MACE-MPA-0 (machine-learned potential) gives Ba2GaTaO6 [P4/mmm] a C44 of 94.33 GPa.

GGA-PBE gives TiSi3Ge4 [P-43m] a C44 of 25.93 GPa, a Poisson's ratio (Voigt–Reuss–Hill average) of 0.342, a longitudinal sound speed in the polycrystalline material of 5.096 km s⁻¹, a polycrystalline shear wave velocity of 2.495 km s⁻¹ and an elastic-constant Debye temperature T_D of 292.4 K.